When S-adsorbed Ir(100) (θ = 10.2 S/nm², initially adsorbate-free surface) (surface unit cell of 1.18 nm²) is calculated with r2SCAN+rVV10 (remark: from a provisional projection), the mean ICOHP in the starting surface of the iridium–iridium back bonds that remain intact, surface Ir subsequently bonded to 2 added S is -1.62 eV and the post-modification mean ICOHP of surviving Ir-Ir back bonds at surface Ir bonded to 2 added S is -1.39 eV.